DFT results

According to rev-vdW-DF2//r2SCAN+rVV10, the reaction Al(acac)* + 2 F* → Al vacancy + AlF2(acac)(g) at a top Al atom (originally bonded to 4 F and 2 O) on amorphous AlOF (rebuilt surface structure, A$_{cell}$ = 1.39 nm²) (remark: not checked against measurements; one site of one small amorphous model) has an etch product desorption energy of 4.50 eV.
At the HSE06-D3(BJ)//r2SCAN+rVV10 level, the reaction Zn(dmae)2* → Zn vacancy + Zn(dmae)2(g) (dmae = 2-dimethylaminoethoxide) at a top Zn atom (originally bonded to 4 F and 1 O) on fluorinated w-ZnO(10$\bar{1}$0) (11.9 F/nm²) (surface area of 1.34 nm² per cell) (remark: not checked against measurements; the surface is metastable, as it has a lower form) shows an etch product desorption energy of 3.49 eV.
According to rev-vdW-DF2//r2SCAN+rVV10, the reaction Ga(OiPr)2* + F* → Ga vacancy + GaF(OiPr)2(g) at a top Ga atom (originally bonded to 3 F and 2 O) on F-terminated β-Ga$_{2}$O$_{3}$(010) (11.6 F/nm²) (surface area of 1.37 nm² per cell) (remark: not checked against measurements; a state may be metastable; the surface is metastable, as it has a lower form) has an etch product desorption energy of 4.84 eV.
According to r2SCAN+rVV10, the reaction Rh(acac)* → Rh(acac)(g) at the added Rh atom (originally bonded to 3 Rh) on Rh(111) with an adatom (1.55 nm² cell) (remark: not checked against measurements; another spin state is close in energy; r2SCAN+rVV10's magnetism here may be an artefact) has an etch product desorption energy of 4.37 eV.
According to r2SCAN+rVV10, the reaction Zr(C2H5)* + 3 F* → Zr vacancy + ZrF3(C2H5)(g) at a top Zr atom (originally bonded to 6 F) on (100) surface of β-ZrF$_{4}$ (surface area of 1.54 nm² per cell) (remark: not checked against measurements) has an etch product desorption energy of 3.77 eV.
At the RPBE//r2SCAN+rVV10 level, the reaction Mn(CO)* + 2 Cl* → Mn vacancy + MnCl2(CO)(g) at a top Mn atom (originally bonded to 5 Cl) on MnCl$_{2}$ surface with (10$\bar{1}$4) orientation (surface area of 1.58 nm² per cell) (remark: not checked against measurements) shows an etch product desorption energy of 0.94 eV.
At the RPBE//r2SCAN+rVV10 level, the reaction HfBr3* + F* → HfFBr3(g) at the added Hf atom (originally bonded to 6 F) on HfF$_{4}$(100) + 1 HfF$_{4}$ unit (surface area of 1.52 nm² per cell) (remark: not checked against measurements) shows an etch product desorption energy of -0.56 eV.
At the HSE06-D3(BJ)//r2SCAN+rVV10 level, the reaction In(C2H5)* + 2 F* → In vacancy + InF2(C2H5)(g) at a top In atom (originally bonded to 3 O and 3 F) on F-covered bixbyite In$_{2}$O$_{3}$(111) with 3.4 F atoms per nm² (surface area of 1.78 nm² per cell) (remark: not checked against measurements; a state may be metastable) shows an etch product desorption energy of 4.66 eV.
At the ωB97M-V//r2SCAN+rVV10 level, the reaction Al(TMEDA)* + 3 F* → Al vacancy + AlF3(TMEDA)(g) (TMEDA = tetramethylethylenediamine) at a top Al atom (originally bonded to 3 O and 3 F) on fluorinated α-Al2O3(0001), with 15.3 F per nm² (1.37 nm² cell) (remark: not checked against measurements; a state may be metastable) shows an etch product desorption energy of 3.05 eV.
At the rev-vdW-DF2//r2SCAN+rVV10 level, the reaction Mg(NMe2)* + Cl* → Mg vacancy + MgCl(NMe2)(g) at a top Mg atom (originally bonded to 5 Cl) on MgCl$_{2}$ surface with (10$\bar{1}$4) orientation (surface area of 1.56 nm² per cell) (remark: not checked against measurements) shows an etch product desorption energy of 3.55 eV.
According to rev-vdW-DF2//r2SCAN+rVV10, the reaction Cu* + Cl* → Cu vacancy + CuCl(g) at a top Cu atom (originally bonded to 3 Cl) on CuCl surface with (110) orientation (surface area of 1.60 nm² per cell) (remark: not checked against measurements; the whole slab distorted, so it may not be the real surface) has an etch product desorption energy of 2.69 eV.
At the r2SCAN+rVV10 level, the reaction ZrH* + 3 F* → Zr vacancy + ZrHF3(g) at a top Zr atom (originally bonded to already come out onto the surface, 6.4 Å from its site, and has 6 F) on fluorinated m-ZrO$_{2}$($\bar{1}$11), F areal density 18.0 × 10¹⁴ cm⁻² (rebuilt surface structure, A$_{cell}$ = 1.33 nm²) (remark: not checked against measurements; includes a rearrangement of the surface; the surface has many rebuilt forms, and lower ones may exist; the surface is metastable, as it has a lower form) shows an etch product desorption energy of 2.74 eV.
According to r2SCAN+rVV10, the reaction Al(NMe2)3* → Al vacancy + Al(NMe2)3(g) at a top Al atom (originally bonded to 5 F) on amorphous AlF$_{3}$ (surface area of 1.39 nm² per cell) (remark: not checked against measurements; one site of one small amorphous model) has an etch product desorption energy of 4.30 eV.
According to rev-vdW-DF2//r2SCAN+rVV10, the reaction Mo(HCOO)* → Mo(HCOO)(g) at the added Mo atom (originally bonded to 4 Mo) on adatom-bearing Mo(110) (surface area of 1.75 nm² per cell) (remark: not checked against measurements) has an etch product desorption energy of 6.86 eV.
According to rev-vdW-DF2//r2SCAN+rVV10, the reaction Ir(acac)2* → Ir(acac)2(g) at the added Ir atom (originally bonded to 3 Ir) on adatom-bearing Ir(111) (surface area of 1.59 nm² per cell) (remark: not checked against measurements) has an etch product desorption energy of 3.46 eV.
At the ωB97M-V//r2SCAN+rVV10 level, the reaction LaI2* + F* → La vacancy + LaFI2(g) at a top La atom (originally bonded to 9 F) on LaF3(0001) (1.33 nm² cell) (remark: not checked against measurements) shows an etch product desorption energy of 7.00 eV.
At the HSE06-D3(BJ)//r2SCAN+rVV10 level, the reaction Cu(CH3)2* → Cu vacancy + Cu(CH3)2(g) at a top Cu atom (originally bonded to 4 Cl) on CuCl$_{2}$ surface with (001) orientation (surface area of 1.67 nm² per cell) (remark: not checked against measurements; a lower magnetic state may exist; a state may be metastable; an electron also moves, which the equation doesn't show; its electronic state is in doubt) shows an etch product desorption energy of 2.93 eV.
At the rev-vdW-DF2//r2SCAN+rVV10 level, the reaction ZrI2* + 2 F* → Zr vacancy + ZrF2I2(g) at a top Zr atom (originally bonded to already come out onto the surface, 6.4 Å from its site, and has 6 F) on fluorinated m-ZrO$_{2}$($\bar{1}$11), F areal density 18.0 × 10¹⁴ cm⁻² (rebuilt surface structure, A$_{cell}$ = 1.33 nm²) (remark: not checked against measurements; a state may be metastable; the surface has many rebuilt forms, and lower ones may exist; the surface is metastable, as it has a lower form) shows an etch product desorption energy of 1.94 eV.
At the HSE06-D3(BJ)//r2SCAN+rVV10 level, the reaction Ni(CH3)2* → Ni vacancy + Ni(CH3)2(g) at a top Ni atom (originally bonded to 5 Cl) on NiCl$_{2}$ surface with (10$\bar{1}$4) orientation (surface area of 1.44 nm² per cell) (remark: not checked against measurements; another spin state is close in energy; includes a rearrangement of the surface) shows an etch product desorption energy of 2.09 eV.
According to HSE06-D3(BJ)//r2SCAN+rVV10, the reaction HfCl2* + 2 F* → Hf vacancy + HfF2Cl2(g) at a top Hf atom (originally bonded to 5 F and 1 O) on amorphous HfO2 with 6.7 F per nm² (1.19 nm² cell) (remark: not checked against measurements; a state may be metastable; one patch of a glass that a learned potential made; the surface is metastable, as it has a lower form) has an etch product desorption energy of 4.04 eV.
At the HSE06-D3(BJ)//r2SCAN+rVV10 level, the reaction GaI* + 2 F* → Ga vacancy + GaF2I(g) at a top Ga atom (originally bonded to 5 F) on GaF$_{3}$(01$\bar{1}$2) surface at its five-coordinated site (surface area of 2.01 nm² per cell) (remark: not checked against measurements; a state may be metastable) shows an etch product desorption energy of 4.00 eV.
At the RPBE//r2SCAN+rVV10 level, the reaction Zn* + 2 F* → Zn vacancy + ZnF2(g) at a top Zn atom (originally bonded to 5 F) on ZnF$_{2}$ surface with (110) orientation (surface area of 1.65 nm² per cell) (remark: not checked against measurements) shows an etch product desorption energy of 1.83 eV.
At the r2SCAN+rVV10 level, the reaction Zr(CH3)3* + F* → ZrF(CH3)3(g) at the added Zr atom (originally bonded to 6 F) on β-ZrF$_{4}$(100) with one extra ZrF$_{4}$ unit (surface area of 1.54 nm² per cell) (remark: not checked against measurements) shows an etch product desorption energy of 1.74 eV.
At the r2SCAN+rVV10 level, the reaction Hf(hfac)* + 3 F* → Hf vacancy + HfF3(hfac)(g) at a top Hf atom (originally bonded to 6 F) on amorphous HfOF$_{2}$ (surface area of 1.39 nm² per cell) (remark: not checked against measurements; a state may be metastable; one site of one small amorphous model) shows an etch product desorption energy of 3.13 eV.